Calculated properties

Calculations on the gas-phase reaction NHCHCHNH → NHCHCN + H2 with optB88-vdW//PBE0-D3(BJ) (remark: not checked against measurements) yield a molar enthalpy of reaction at 298 K of 63.5 kJ mol⁻¹. With rev-vdW-DF2//r²SCAN+rVV10, we obtain for the reaction [CH3S]* + MoCl5 → Cl* + [CH3S]MoCl4* at a full inhibitor layer of methanethiol (bound by MeSH → CH3S* + ½ H2; 8.1 per nm²) on clean W(110) surface (supercell area of 1.48 nm²) (remark: not checked against measurements; a product has no bond to the surface, and might desorb) an adsorbed-product state energy with respect to the isolated reactants of -1.62 eV and a reaction energy to the fully separated products, referenced to the separated reactants of -0.01 eV. Calculations on an O vacancy holding one H (charge 0; as H on metal; the missing O was bonded to 1 In and 2 Ga; nearest metals Ga at 1.8 Å, Ga at 2.0 Å, In at 2.1 Å, Ga at 3.6 Å and Ga at 3.6 Å) in amorphous In-Ga mixed oxide with a molar In-to-Ga ratio of 1:5 with r²SCAN (remark: not checked against measurements; a learned potential made the glass; it may ionize in a larger cell; this form is never the stable one in HSE06) yield a square root of the second central moment of the full EPR spectrum due to In, Ga and H hyperfine interactions of 152.8 mT, an rms width of the whole ESR spectrum from In, Ga and H hyperfine coupling with the dominant nucleus omitted of 28.8 mT and a fractional spin participation ratio in a supercell of approximately 180 atoms of 0.023. Calculations on SiH3N(CH3)2 on Si-terminated hexagonal MoSi2(10-11) with optB88-vdW//rev-vdW-DF2 (remark: the same calculation in rev-vdW-DF2 missed its lab check) yield an adsorption energy, with more negative values meaning stronger binding of -0.76 eV and a formation energy ΔEf with respect to gaseous CH4, NH3, SiH4 and H2 of 0.82 eV. With DD-r²SCAN, we obtain for a Co substitutional on Ga in monoclinic IGZO (P2/m, monoclinic) (cation-ordered structure, total magnetic moment 4 μB for q = 0 and 3 μB for q = -1) an acceptor ionization energy (0/-1) of 2.55 eV and a trap depth Ec − Et (0/-1) of 1.53 eV. With ωB97X-D3(BJ), we obtain for gaseous La(NH2)3⁻ (doublet, anion of: triamidolanthanum) a Hirshfeld charge q(La) of 0.16 e, a partial charge carried by each NH₂ moiety in the Hirshfeld scheme of -0.39 e, a Hirshfeld ρs(La) of 0.94 and a spin population on each amido ligand from Hirshfeld analysis of 0.02. With LDA, we obtain for polar orthorhombic (Pca21) Hf0.5Zr0.5O2 with Mg on 3.12% of the cation sites and compensating vacancies on 1.56% of the O sites ((111) film at +3% biaxial strain, one quasi-random Zr16Hf15MgO63 cell, uniform polarization reversal with oxygen crossing the cation planes, through Pbcm) (remark: not checked against measurements) an energy barrier for polarization reversal of 160.1 meV per formula unit, an end-point energy difference of the switching path (final minus initial) at fixed dopant arrangement of -2.5 meV per formula unit and a spontaneous polarization Ps (half the switched charge along c) of 72.2 μC/cm². Calculations on the reaction Ru(Me-amd)2(CO)2(g) + 6 AlH3(N(CH3)3)(g) → RuAl6(s) + 6 N(CH3)3(g) + 2 CH3CHNCH3(g) + CH3NCH2(g) + 2 CO(g) + 7 H2(g) + NH3(g) (Me-amd: N,N'-dimethylacetamidinate) with optB88-vdW//rev-vdW-DF2 (remark: this method missed its lab check, putting depositions too far uphill) yield an electronic contribution to the reaction energy of 1.47 eV, a ΔrG at 200 °C, pi = 1 bar for every gas of -6.26 eV, a ΔrG at 300 °C, pi = 1 bar for every gas of -7.80 eV and a ΔrG at 400 °C, pi = 1 bar for every gas of -9.33 eV. With CCSD(T)//PBE0-D3(BJ), we obtain for the gas-phase reaction Pt(PMe3)2 → Pt(PMe3) + PMe3 (remark: not checked against measurements) a bond dissociation energy at 298 K (as an enthalpy) of 211.7 kJ mol⁻¹. Calculations on tetragonal BaPtGe3 (I4mm, tetragonal) (r2SCAN-optimized geometry) with r²SCAN+SOC + Boltzmann transport with a constant mean free path (remark: the same calculation in r2SCAN missed its lab check) yield a Hall carrier concentration nH at 295 K (from the magnitude of the mean RH) of 4.50 ×10²² cm⁻³ and a Hall mobility μH at 295 K per nanometer of mean free path of 0.734 cm² V⁻¹ s⁻¹. Calculations on a pair of neutral H and Cl atoms in vacuum (lowest unrestricted SCF solution located) with scalar-relativistic r²SCAN yield an expectation value of the S² operator with the atoms 0.25 Å apart of 0.00, an expectation value of the S² operator with the atoms 0.3 Å apart of 0.00, an expectation value of the S² operator with the atoms 0.35 Å apart of 0.00, an expectation value of the S² operator with the atoms 0.4 Å apart of 0.00, an expectation value of the S² operator with the atoms 0.45 Å apart of 0.00 and an expectation value of the S² operator with the atoms 0.5 Å apart of 0.00. With r²SCAN, we obtain for a vacant Si site in orthorhombic titanium disilicide (Cmcm, orthorhombic) (Si 4c site with nearest-neighbor Si at 2.51 Å) a ΔV_rel, 216-site supercell of -4.6 Å3 and a distance from the vacancy to the nearest Si atom of 2.40 Å. With HSE06-D3(BJ)//r²SCAN+rVV10, we obtain for the reaction Al(hfac)* + F* + Hhfac(g) → Al(hfac)2* + HF(g) at a top Al atom (originally bonded to 2 O and 2 F) on a-Al2O3 surface, F surface density 7.2 nm⁻² (cell area 1.11 nm²) (remark: not checked against measurements; a state may be metastable; crowded by its periodic images; one patch of a glass that a learned potential made; the surface is metastable, as it has a lower form) a ligand uptake energy (negative = exothermic) of 0.01 eV. Calculations on the aqueous cleavage of the Zr-O bond of Zr(OH)3-OSi(OH)3 (a cluster model of a silicate of Zr) by acid hydrolysis with H3O⁺ (3 further explicit waters, etchant at 1 mol/L, hydrolysis) with ωB97M-V/C-PCM//B3LYP-D4 (remark: this method missed its lab check; the change with temperature is unreliable; the metal has fewer neighbors than in many solids, so may react far more easily than its film; the metal may hold too few waters; ωB97M-V's barriers on metals are below measured ones; forms with a further bridge, which can be much lower, were left out) yield a common logarithm of the transition-state theory (TST) rate per bond per second in 1 molar etchant at 80 °C of 0.0 and a common logarithm of the transition-state theory (TST) rate per bond per second in 1 molar etchant at 160 °C of 2.1. Calculations on a 3-layer stack of GaSe in AbbA BccB CaaC stacking (sites lettered from the bottom, anions in capitals) with r²SCAN+rVV10 (remark: not checked against measurements) yield a CBM weight on layer 2 from the bottom of 41 % and a CBM weight on layer 3 from the bottom of 28 %. Calculations on LuRu2Si2 (I4/mmm) (r2SCAN structure) with r²SCAN+SOC yield a G/A (ballistic) across (001) of 0.664 ×10¹⁵ S/m², a G/A (ballistic) across (100) of 0.529 ×10¹⁵ S/m², a G/A (ballistic) across (110) of 0.498 ×10¹⁵ S/m², a G/A (ballistic) across (101) of 0.557 ×10¹⁵ S/m² and a G/A (ballistic) across (111) of 0.503 ×10¹⁵ S/m².